Calculated properties

crystal	space group	case	functional	remark	result
In2Si2Te5S	-	isolated sheet	HSEsol	-	electron effective mass 0.36 m_e
(001) BaSr2Pd surface	Cmcm	20.7 Å thick	r²SCAN	-	density of states within about 0.2 eV of the Fermi level 0.703 states/eV per atom
ScNi2In	Fm-3m	-	LDA	-	density of states within about 0.4 eV of the Fermi level 0.680 states/eV per atom
Ca3Cu4Ga4	I-43m	-	MACE-MPA-0 (machine-learned potential)	-	lowest optical phonon at the zone centre (negative if imaginary) 71.38 cm⁻¹
SnPt2S2Se4	C2/m	sheet, 2 layers	HSE06+D3	-	ionization potential 6.2 eV
Ba2SrPd4Sn3	P-4m2	neutral Pd vacancy (site 2 of 3), 30-atom cell, from the pure elements	HSE	doubtful: it includes the strain energy of another functional's geometry	formation energy 1.6 eV
(11-20) Mn2ZnO6 surface	P-31m	9.6 Å thick	HSE	-	largest spin moment on one atom 2.610 μB
Ta3TiV6W2	R3m	-	PET-OMAD-S (machine-learned potential)	-	transverse speed of sound in a polycrystal 2.153 km/s; elastic Debye temperature 292.1 K
CoNi5	Cmmm	substitutional Au on the Ni site (Au_Ni) (site 2 of 3), on 1 of 30 sublattice sites	GAM	-	density of states within about 0.4 eV of the Fermi level 1.343 states/eV per atom; spin polarisation near the Fermi level -79.38 %; net spin moment of the cell 30.95 μB; largest spin moment on one atom 1.946 μB
Au5Ag5Sn2	C2/m	substitutional Cd on the Au site (Cd_Au) (next to 7 Ag, 3 Au and 2 Sn), on 1 of 15 sublattice sites	r²SCAN+SOC	-	density of states within about 0.4 eV of the Fermi level 0.270 states/eV per atom
HfZr2NbN4	I-4m2	-	rMS-RPBEl	-	density of states within about 0.4 eV of the Fermi level 0.385 states/eV per atom
Y6MnSn2	-	(10-10) thin film, roughly 14 angstroms thick, using the ordered phase's crystallographic axes, outermost tin atoms replaced by lead	GGA-PBEsol	-	magnetic moment 0.0 μB/atom
Ti4Co7Ge6	Im-3m	Ga substituting for Ti, 1 in 8	r²SCAN	-	substitution energy 2.1 eV
CsCu3S2	P-3m1	Se substituting for S, 1 in 12	PET-OMat-S (machine-learned potential)	-	substitution energy 0.3 eV
(110) RuPt8 surface	I4/mmm	17.6 Å thick	vdW-DF-cx	-	density of states within about 0.2 eV of the Fermi level 1.827 states/eV per atom
Nb4FeP	P4/mcc	substitutional Ta on the Nb site (Ta_Nb), on 1 of 16 sublattice sites	r²SCAN+SOC	doubtful: it includes the strain energy of another functional's geometry	substitution energy 0.0 eV
(100) YSc4AlN6 surface	C2/m	9.5 Å thick	r²SCAN	doubtful: the cell's symmetry or starting geometry may have kept it from a lower structure	theoretical band gap 0.8 eV
(0001) Hf3ZrIn3 surface	P6_3/m	7.5 Å thick	r²SCAN	-	mean distance to the nearest neighbour 3.004 Å; distance between the film's outermost nuclei 5.290 Å; shortest distance between two atoms 2.935 Å
Pt4Ni5	-	(100) thin film, ~8 Å slab cut parallel to the {110} planes of the cubic parent structure	HSEsol	-	theoretical band gap 0.0 eV
Ti2Ta2Ge3Si5	C2	neutral Ti vacancy (V_Ti) (next to 4 Ge, 6 Si and 4 Ta), vs. pure elements, 24 atoms/cell	r²SCAN+SOC	doubtful: it includes the strain energy of another functional's geometry	formation energy 3.5 eV
SrCa3Pt	Pm-3m	substitutional Ag on the Pt site (Ag_Pt), 12.5% Ag substitution	HSE	-	density of states within about 0.4 eV of the Fermi level 0.585 states/eV per atom
WMoCuAl9	P312	neutral Al vacancy (site 1 of 4), 36-atom cell, from the pure elements	MACE-MPA-0 (machine-learned potential)	-	formation energy 1.4 eV
(100) Ru2Ni3Al5 surface	Cmmm	6.1 Å thick	r²SCAN+rVV10	doubtful: it includes the strain energy of another functional's geometry	surface energy 2.4 J/m2
SnWMoS6	Cm	isolated sheet, 2-layer-thick film	r²SCAN+D3(BJ)	-	electron affinity 5.1 eV
(100) LiMgCl2Br surface	P2_1/m	12.5 Å thick	SG4	-	ionization potential 7.2 eV
Mn4FeCo3Al4	I4mm	-	r²SCAN	doubtful: it relaxed to a cell whose proportions differ from the given one's by over 8%	volume 13 Å³/atom
(001) MgScZn3 surface	Cmcm	4.3 Å thick	HSE	-	theoretical band gap 0.0 eV
PH4Br	P4/nmm	neutral H interstitial, 48-atom cell, from the pure elements	r²SCAN+rVV10	doubtful: it includes the strain energy of another functional's geometry	formation energy 2.4 eV
ZrTiNi2InSb	Fdd2	-	r²SCAN+rVV10	doubtful: it includes the strain energy of another functional's geometry	energy of mixing from Ti2Ni2InSb and Zr2Ni2InSb in the I-42d structure 16.33 meV/atom
Ti5TaN6	C2/m	-	r²SCAN	-	lattice constant a 5.221 Å; lattice constant b 9.050 Å; lattice constant c 5.222 Å
HgZnTe2	P3m1	substitutional Sb on the Te site (Sb_Te) (next to 4 Hg), on 1 of 16 sublattice sites	vdW-DF2	-	substitution energy 0.6 eV
BaNiPdP4	I-4m2	-	r²SCAN	-	volume 19 Å³/atom